H-passivated Si(100)-2×1 surface made up of H–Si–Si–H dimers, band of the symmetric C-H stretch of CH3 bonded to O (2 modes per cell) at the reacting site after the step Si-H* + Si(nPr)(OMe)3 → Si-Si(nPr)(OMe)2* + MeOH, 1.2 nm² per periodic cell by DFT-PBEsol (remark: not checked against measurements; the product may have lower forms; rough, from few k-points) => infrared intensity per cell, sum of the two in-plane polarizations 130 km/mol
quartz (SiO2) [#154], V_Si defect, net spin moment: 0 μB for charge 0, 1 μB for charge -1, metastable defect configuration for charge 0 by DFT-HSE06 (remark: may be a broken-symmetry spin state; one charge is never the lowest (negative U); such values missed their lab check) => energy released on relaxing charge state 0 from the equilibrium geometry of charge state -1 to its own 1.94 eV, energy released on relaxing charge state -1 from the equilibrium geometry of charge state 0 to its own 1.53 eV
polar orthorhombic Hf0.5Zr0.5O2 with Ge substituting for 6.25% of the cations, biaxially strained (0%) (001) film, single Hf15Zr15Ge2O64 SQS, coherent polarization reversal by exchange of the polar and nonpolar spacer layers by DFT (LDA) (remark: not checked against measurements) => energy barrier to polarisation reversal, ΔE_b 31.8 meV per formula unit, end-point energy difference of the switching path (final minus initial) at fixed dopant arrangement 0.0 meV per formula unit, P_s along c (ΔP/2) 48.6 μC/cm2
amorphous In-Ga-Zn oxide (In:Ga:Zn = 3:1:2), Zn atom (bonded to 4 O; 3.70 Å from the defect) at interstitial H (charge -1; as H on metal; nearest metals Zn at 1.8 Å, In at 1.9 Å, In at 2.8 Å, Zn at 3.1 Å and Ga at 3.3 Å) by DFT-r2SCAN (remark: such values missed their lab check; a learned potential made the glass; usually not the lowest form at this charge) => ⁶⁷Zn quadrupolar coupling constant C_Q -26.4 MHz, asymmetry parameter of the nuclear quadrupole interaction 0.39
the gas-phase reaction SiBrI3 → SiI3 + Br by a collision-limit estimate on r2SCAN-D4//PBE0-D3(BJ) with Lindemann falloff (remark: not checked against measurements) => log10(k_max / s⁻¹) at 300 °C in 100 Pa N2, with k_max an upper bound on the rate constant -14.0
t-HfO2 (100) slab in vacuum (P42/nmc, 16 cation layers), bare slab, Miller indices for a 3.6 × 3.6 × 5.2 Å cell by r2SCAN+rVV10 (remark: not checked against measurements) => ⟨d_M–O⟩ for surface μ_3-O 2.14 Å, avg. Bader charge of surface O (CN = 3) -1.31 e
bond scission of adsorbed BHCl that gives BCl* and H* on tungsten (110) by rev-vdW-DF2 (remark: this method missed its lab check) => activation barrier relative to the adsorbed reactant 0.21 eV
bond scission of adsorbed Al(CH3)2Br that gives Al(CH3)2* and Br* on molybdenum (111) by rev-vdW-DF2 (remark: this method puts whole depositions too far uphill) => ΔE of reaction with adsorbates at infinite separation -0.26 eV
the 180° domain wall on (21-30) in wurtzite ZnO, an IDB* with a kink every 2½ cells, whose step moves those kinks by HSE06 on r2SCAN+rVV10 geometries (remark: not checked against measurements) => wall energy 163.4 mJ/m², energy barrier for domain-wall motion by one step, per unit area 86.8 mJ/m²
amorphous InGaZnO4 (cooled at 270 K/ps), O atom (bonded to 2 In and 2 Ga; 2.66 Å from the defect) at an O vacancy holding one H (charge +1; as H on metal; the missing O was bonded to 2 In and 2 Ga; nearest metals Ga at 1.8 Å, In at 2.1 Å, Ga at 2.3 Å, In at 2.5 Å and In at 3.6 Å) by HSE06 on r2SCAN geometries (remark: such values missed their lab check; a learned potential made the glass) => ¹⁷O quadrupole coupling C_Q (eQV_zz/h) 4.30 MHz
O vacancy capturing one H in amorphous Ga-Zn-O (Ga:Zn = 1:5), average over sites by DFT-HSE06 (remark: a learned potential made the glass; not checked against measurements; the RPA puts such levels lower in energy; some of its traps are shallow in r2SCAN, and may ionise in a larger cell) => transition level ε(+/-) measured down from the CBM -0.56 eV, depth of the ε(+1/-1) transition level below the CBM, after any downhill hop at each charge -0.63 eV
C [Fd-3m], Ba on C's site, neutral, 1e20 defects/cm³ by PBEsol (partly with r2SCAN force constants) + T-matrix and Boltzmann transport (remark: the same calculation in r2SCAN missed its lab check; from a small supercell, whose images affect the defect strongly) => lattice thermal conductivity κ_L at 300 K for a boundary mean free path of 20 nm 58.0 W/m·K, lattice thermal conductivity κ_L at 300 K for a boundary mean free path of 100 nm 139 W/m·K, lattice thermal conductivity κ_L at 300 K for a boundary mean free path of 1000 nm 232 W/m·K
wurtzite GaN [P63mc], interstitial Ga, charge +2, spin 1/2, about C3v symmetry, nucleus: N with 4 Ga at 1.95 to 1.97 Å, 2.73 Å from the atom with the most spin, mean of 3 alike by DFT-HSE06 => p-orbital spin population in the atom's PAW sphere 0.050 electrons
first transition state in the aqueous cleavage of the Si-H bond of Si(OSiH3)3-H (a cluster model of silicon's native oxide) by two HF, 3 further explicit waters, etchant at 1 mol/L, its parts already together, associative path; at this point: Si-F forms and 2 H transfers by B3LYP-D4/C-PCM => Si–H distance to the leaving group 1.463 Å, magnitude of the imaginary wavenumber 126 cm^-1, r(Si–F, forming) 2.146 Å, attack angle relative to the bond to the leaving group 78 degrees
gaseous NiF2 by PBE0-D3(BJ) => bond length between the central Ni atom and the ligand F atom 1.699 Å, intrinsic atomic orbital charge of the central Ni atom 1.33 e, central-atom Ni net charge from Bader charge analysis 1.31 e
0.25 ML O(hcp)/Ru(0001)-(2×2), C atom (bonded to 3 H and Si; one of 3 alike) of intact adsorbed trimethyl(pyrrolidino)silane, adsorbed at a surface density of 0.99 × 10¹⁴ per cm² by r2SCAN ΔSCF on r2SCAN+rVV10 geometries (remark: not checked against measurements) => initial-state part of the C 1s shift (relative to C bonded to 3 H and Si in gaseous SiMe3(NC4H8), after adding the adsorbate-free surface's work function) 1.38 eV
reaction 3/4 WSi2(s) + WCl6(g) → 7/4 W(s) + 3/2 SiCl4(g) by r2SCAN+rVV10//rev-vdW-DF2 (remark: this method missed its lab check, putting depositions too far uphill) => ΔE_elec of reaction -2.82 eV, ΔG_rxn (200 °C, each gas at 1 bar) -3.24 eV, ΔG_rxn (300 °C, each gas at 1 bar) -3.32 eV, ΔG_rxn (400 °C, each gas at 1 bar) -3.40 eV
pristine Cu(111), reaction Ru(EtCp)2 → C14H17Ru* + H* (by C-H scission; Ru(EtCp)2 = bis(ethylcyclopentadienyl)ruthenium) at a full inhibitor layer of 3-hexyne (bound by hexyne → C6H9* + ½ H2; 2.7 per nm²), 1.48 nm² periodic slab, gas held at 10 Pa by transition-state theory on r2SCAN+rVV10 (remark: not checked against measurements; an unconfirmed saddle; assumes that the H is carried off; the inhibitors move aside, over an unknown barrier; with estimated vibrations) => lg(r_net / s⁻¹) per site, competing pathways excluded, T = 150 °C -12.4, lg(r_net / s⁻¹) per site, competing pathways excluded, T = 250 °C -10.1, lg(r_net / s⁻¹) per site, competing pathways excluded, T = 350 °C -8.6
reaction SiH3Cl(g) + e⁻ → SiH2Cl⁻(g) + H(g) by B2GP-PLYP-D3(BJ)//ωB97X-D3(BJ) (remark: not checked against measurements) => minimum energy thermochemically required for the reaction at 0 K 2.07 eV
reaction Ti(CH3CH(CH3)O)2(NH)* → Ti(CH3CH(CH3)O)(NH)* + CH3CH(CH3)O* on N/Ti-terminated TiN(100) by r2SCAN+rVV10//rev-vdW-DF2 (remark: this method puts whole depositions too far uphill) => ΔE of reaction with adsorbates at infinite separation 1.12 eV
β-Ga2O3, V_Ga defect, charge +1, spin 1, on the Ga site with 4 O at a mean 1.84 Å, about C1 symmetry, nucleus: Ga with 4 O at 1.80 to 1.99 Å, 6.39 Å from the atom with the most spin by PBEsol on HSE06 geometries (remark: a lower, rearranged state exists; the state is in doubt) => ⁶⁹Ga quadrupole coupling constant 49.5 MHz, Voronoi atomic spin population ρ 0.000 electrons
thermal atomic layer deposition of Al3Ti on the aluminum-terminated (110) surface of Al3Ti from Ti(N(CH3)2)4 followed by Al(C2H5)3, doses: 10 Pa for 2 s then 100 Pa for 10 s, with 5 s purges by a mean-field microkinetic model on optB88-vdW//rev-vdW-DF2 (worse than guessing on published processes) (remark: this model missed its lab check; the model has no sink for the precursor's carbon, so any that stays limits growth; saturation is unsure, as dense layers rebuild the surface; no growth of Al3Ti, with solid TiC favoured; that may be false, as this functional puts deposition too far uphill) => net Al loading per cycle at T = 100 °C 0.00 atoms/nm², net Ti loading per cycle at T = 100 °C 0.00 atoms/nm², net Al loading per cycle at T = 300 °C 0.00 atoms/nm², net Ti loading per cycle at T = 300 °C 0.00 atoms/nm²
the gas-phase dissociative ionization e⁻ + Si(OMe)(OEt) → Si(OEt)⁺ + OCH3 + 2 e⁻ by CCSD(T)//ωB97X-D3(BJ) (remark: not checked against measurements) => minimum energy thermochemically required for the reaction at 0 K 10.90 eV
bare Cu(111) surface relative to amorphous SiO2 with 4.1 OH nm⁻², initial uptake of MoCl5 after the inhibitor pyridine (100 Pa; a full layer wherever it stays), gas-phase precursor at a pressure of 10 Pa by transition-state theory on r2SCAN+rVV10 (no better than guessing on published processes) (remark: this method missed its lab check on sticking probabilities; first steps on ideal surfaces, not a film's selectivity; one patch of a glass that a learned potential made; the slab has a lower form; this approach missed its lab check on selectivity) => log10 of the ratio of the uptake rate on Cu(111) to that on SiO2 at 250 °C 1.0, log10 of the ratio of the uptake rate on Cu(111) to that on SiO2 at 400 °C 1.8, log10 of the ratio of the uptake rate on Cu(111) to that on SiO2 at 550 °C 2.2
amorphous mixed oxide of indium, gallium and zinc in the atomic proportions 2:1:3, Zn atom (bonded to 4 O; 3.85 Å from the defect) at an O vacancy (charge +2; the missing O was bonded to 1 In, 1 Ga and 2 Zn; nearest metals Zn at 2.1 Å, Zn at 2.1 Å, In at 2.4 Å, Ga at 2.6 Å and In at 3.0 Å) by DFT-r2SCAN (remark: not checked against measurements; a learned potential made the glass; without the cell's charged background, about 0.2 eV higher per unit of positive charge; with the core hole its sign may differ) => initial-state ΔBE(Zn 1s) vs. the Zn mean in the defect-free film 0.26 eV, Zn 1s binding energy shift in the initial-state approximation, relative to the same atom without the defect -0.01 eV
tungstenite (WS2) [#194], Sr_W defect by DD-RSH-CAM => d_NN(Sr–S) at q = 0 2.62 Å, distance of the Sr atom from the lattice site, charge 0 0.27 Å, d_NN(Sr–S) at q = -1 2.65 Å, distance of the Sr atom from the lattice site, charge -1 0.02 Å
an N dangling bond (backed by two Si) near the interface of Si3N4 on Si(001), 1.6 Å into the amorphous Si3N4 from interface 1, total charge +1, reaction: N-H + H in a bond of the channel → bare N + H2 by HISS + transition-state theory with a kT/h prefactor (remark: one path at one site in one model; not checked against measurements) => decadic logarithm of the forward rate constant in 1/s, corrected for zero-point energy, at 125 °C -20.2, decadic logarithm of the forward rate constant in 1/s, corrected for zero-point energy, at 400 °C -6.4
4H-SiC [#186], Pd_Si defect, at the h site of Si, total magnetic moment 1 μ_B for q = +1 and 2 μ_B for q = 0 by HSE06 + one-dimensional multiphonon theory (remark: from an extrapolated curve; other routes probably dominate; such values missed their lab check badly, and real capture can be far faster) => hole capture cross section by direct multiphonon emission at 300 K for the defect in charge state 0 1.3e-17 cm², hole capture cross section by direct multiphonon emission at 150 K for the defect in charge state 0 1.2e-17 cm², hole capture cross section by direct multiphonon emission at 450 K for the defect in charge state 0 2e-17 cm², hole capture coefficient C_p at 300 K by direct multiphonon capture, initial charge state 0 1.2e-10 cm³/s, local Arrhenius activation energy of the cross-section for capturing a hole at charge 0, near 300 K 0.02 eV
fluorine-modified In2O3(111) (bixbyite, bare starting surface, 5.1 substitutions/nm², each replacing one O with 2 F), reaction O(surface) + F2(g) → 2 F(surface) + 1/2 O2(g), 1.78 nm² slab cell by RPBE//r2SCAN+rVV10 (remark: not checked against measurements; a rebuilt layer, which a real surface needn't reach) => coverage-averaged reaction energy, 0 → this coverage -4.13 eV
cubic AuCsCl3 [#221], r2SCAN-relaxed structure by PBEsol + Boltzmann transport with a constant mean free path (remark: not checked against measurements; without dispersion, so weakly bound layers or chains may lie too far apart) => transverse orbital magnetoresistance Δρ/ρ at Bλ = 100 T nm (averaged over three axes) 0.51 %, transverse orbital magnetoresistance Δρ/ρ at Bλ = 1000 T nm (averaged over three axes) 22 %, orbital magnetoresistance with field parallel to current (average of three axes, B times mean free path = 100 T nm) 0.17 %, orbital magnetoresistance with field parallel to current (average of three axes, B times mean free path = 1000 T nm) 2.7 %
cubic ZnTe [#216], Ti_i defect by r2SCAN+rVV10 with HSE06 band edges (remark: a lower state may be missing) => zero-phonon energy for electron capture at a centre of charge +2 1.58 eV, reorganisation energy λ for electron capture by a centre of charge +2 0.13 eV, avg. phonon energy (e⁻ capture at q = +2) 21 meV, Huang–Rhys factor (lower bound) for electron capture in the +2 charge state 6.1, classical energy barrier to non-radiative electron capture by the defect in charge state +2 4.17 eV, PL band width W(300 K) for electron capture by the +2 state 0.20 eV
reaction Al(dmap)I* → Al(dmap)* + I* on Al/Ni-terminated NiAl(110), dmap: 1-dimethylamino-2-propoxide by r2SCAN+rVV10//rev-vdW-DF2 (remark: the same calculation in rev-vdW-DF2 missed its lab check) => activation barrier relative to the adsorbed reactant 0.35 eV